Crystal & Space group & Case & Theory & Area fraction of {0001} facets in the Wulff shape [%] \\
\hline
La7Na2 & No. 164 & face: (0 0 1) & r²SCAN+rVV10 & 59 \\
Ru4HfBa6CsO18 & No. 164 & face: (0 0 1) & r²SCAN+rVV10 & 55 \\